Calculated properties

crystal	case	method	remark	result
Cl in place of one N atom 4.8 Å below the N-terminated ε-TaN(10-11) surface	-	rev-vdW-DF2	-	height of the chlorine atom over the uppermost atoms of the pristine surface -4.78 angstrom; Cl offset from the lattice site 0.12 angstrom; closest chlorine–tantalum contact distance 2.24 angstrom; net Bader charge of Cl -0.94 e; largest host-lattice atomic displacement u$_{max}$ 0.29 angstrom
single Cl-for-Al substitution 2.2 Å under the mixed Al–Rh termination of RhAl(110)	-	rev-vdW-DF2	-	height of the chlorine atom over the uppermost atoms of the pristine surface -1.79 angstrom; Cl offset from the lattice site 0.39 angstrom; closest chlorine–rhodium contact distance 2.28 angstrom; net Bader charge of Cl -0.41 e; largest host-lattice atomic displacement u$_{max}$ 0.16 angstrom
one Cl atom filling a single Mo vacancy 2.4 Å beneath the Si-terminated (110) facet of Mo$_{3}$Si	-	rev-vdW-DF2	metastable, as a structure with a displaced host atom lies over 1 eV lower	height of the chlorine atom over the uppermost atoms of the pristine surface -2.00 angstrom; Cl offset from the lattice site 0.62 angstrom; closest chlorine–molybdenum contact distance 2.30 angstrom; closest chlorine–silicon contact distance 2.41 angstrom; net Bader charge of Cl -0.75 e; largest host-lattice atomic displacement u$_{max}$ 0.23 angstrom
Cl in place of one Si atom in the top plane of the Ru/Si-terminated CsCl-type RuSi(110) surface	Cl moves off-site on relaxation	rev-vdW-DF2	-	height of the chlorine atom over the uppermost atoms of the pristine surface 1.57 angstrom; Cl offset from the lattice site 1.97 angstrom; closest chlorine–ruthenium contact distance 2.44 angstrom; net Bader charge of Cl -0.47 e; largest host-lattice atomic displacement u$_{max}$ 0.16 angstrom
one Cl atom filling a single Ni vacancy 3.8 Å beneath the Si-terminated (111) facet of NiSi$_{2}$	Cl moves off-site on relaxation	rev-vdW-DF2	-	height of the chlorine atom over the uppermost atoms of the pristine surface -2.76 angstrom; Cl offset from the lattice site 1.21 angstrom; closest chlorine–silicon contact distance 2.16 angstrom; net Bader charge of Cl -0.95 e; largest host-lattice atomic displacement u$_{max}$ 0.84 angstrom